Simulation summary

We ran r²SCAN on Pb$_{2}$SbNbO$_{6}$ [Amm2, No. 38] and found that its m$_{h}$* (harmonic average over directions) is 0.439 m₀.
When GeHfO$_{4}$ [P2$_{1}$/m, No. 11] (uniaxially strained by +3% along [100], zero transverse strain) is calculated with PBEsol (remark: doubtful), the m$_{h}$* (harmonic average over directions) is 3.211 m₀.
We ran GLLB-SC on tantalum(V) oxide (Ta$_{2}$O$_{5}$) [Pmmn, No. 59] (uniaxial strain ∥ [001]: +1.5%) (remark: doubtful) and found that its m$_{h}$* (harmonic average over directions) is 2.350 m₀.
When ordered Ge$_{2.5}$Si$_{0.5}$N$_{4}$ [I$\bar{4}$, No. 82] (+1% (001) biaxial strain) is calculated with PBEsol (remark: doubtful), the m$_{h}$* (harmonic average over directions) is 1.439 m₀.
We ran GLLB-SC on LiCuO [I4/mmm] (+3.38% shear strain between [110] and [001]) and found that its m$_{h}$* (harmonic average over directions) is 2.946 m₀.
When SnSi4C5 [P3m1] (+1.5% uniaxial strain along [11-20]) is calculated with PBEsol, the m$_{h}$* (harmonic average over directions) is 0.604 m₀, the strain energy is 2.987 meV atom⁻¹ and the σ (uniaxial, tension positive) is 5.607 GPa.
We ran PBE on ordered Sn$_{0.5}$Si$_{0.5}$O$_{2}$ [C222$_{1}$, No. 20] and found that its m$_{h}$* (harmonic average over directions) is 4.045 m₀.
We ran TPSS on ordered SnS$_{0.25}$Se$_{1.75}$ [Pm, No. 6] (remark: doubtful) and found that its m$_{h}$* (harmonic average over directions) is 0.465 m₀.
When high-temperature tetragonal niobium oxide phosphate is calculated with r²SCAN (remark: doubtful), the m$_{h}$* (harmonic average over directions) is 2.008 m₀.
When MgPbSe2 [R3m] is calculated with r²SCAN (remark: doubtful), the m$_{h}$* (harmonic average over directions) is 0.600 m₀.
We ran PBE on SnNa$_{2}$Se$_{3}$ [P$\bar{1}$, No. 2] (remark: doubtful) and found that its m$_{h}$* (harmonic average over directions) is 2.499 m₀.
When ordered W$_{0.5}$Mo$_{0.5}$S$_{2}$ [R3m, No. 160] (uniaxial strain ∥ [1$\bar{1}$00]: +3%) is calculated with PBE+D3(BJ), the m$_{h}$* (harmonic average over directions) is 0.605 m₀, the strain energy is 10.15 meV atom⁻¹ and the σ (uniaxial, tension positive) is 6.294 GPa.
When pseudocubic cadmium indium selenide (-0.5% (001) biaxial strain) is calculated with PBEsol, the m$_{h}$* (harmonic average over directions) is 0.719 m₀, the strain energy is 0.262 meV atom⁻¹ and the average in-plane normal stress (+ tensile, − compressive) is -0.267 GPa.
We ran PW91 on zinc metasilicate (ZnSiO$_{3}$) [C2/m, No. 12] (uniaxial strain ∥ [010]: -1.5%) (remark: doubtful) and found that its m$_{h}$* (harmonic average over directions) is 1.099 m₀.
We ran PBEsol on BaMg2P2 [P-3m1] (+0.75% biaxial strain in the (0001) plane) and found that its m$_{h}$* (harmonic average over directions) is 0.335 m₀, its strain energy is 0.940 meV atom⁻¹ and its average in-plane normal stress (+ tensile, − compressive) is 0.850 GPa.
We ran revTPSS on SnCd$_{3}$Sc$_{2}$O$_{8}$ [Cm, No. 8] (uniaxial strain ∥ [001]: +1%) and found that its m$_{h}$* (harmonic average over directions) is 3.483 m₀.